Task: estimate the DFT (PBEsol) result for CuAu-ordered AlInAs2 in P-4m2.
Answer: average volume per atom 25.4 Å^3/atom

Q: What does DFT (r2SCAN) give for LaFeAl2O6 in Fm-3m (remark: not the ground state)?
A: The max. atomic spin moment m_s is 3.892 Bohr magnetons.

Q: What does DFT (PBEsol) give for RbN3 in P4/mmm?
A: The calculated band gap is 3.70 eV.

Task: estimate the PET-OMAD-S (machine-learned potential) result for Sn6SSe3Te2 in Pm.
Answer: min. optical phonon freq. at Γ (imag. as negative) 16.45 cm^-1

Q: What does MACE-MPA-0 (machine-learned potential) give for ZrTiNbN3 in P3m1?
A: The bulk elastic modulus is 269 GPa.

Task: estimate the DFT (PBEsol) result for a two-dimensional structure of GaN.
Answer: E_vac − E_VBM 5.42 eV

Task: estimate the hybrid DFT (HSE06) result for ordered ZnSe0.5Te0.5 in Cm.
Answer: calculated band gap 1.82 eV
Experiment gives ZnSe0.5Te0.5 (alloy, F-43m) a band gap of 2.12 eV.

Q: What does hybrid DFT (HSE06) give for MoVS4 in P-6m2 (-3.6% biaxial strain in the (0001) plane)?
A: The net magnetic moment μ is 0.17 μ_B/atom.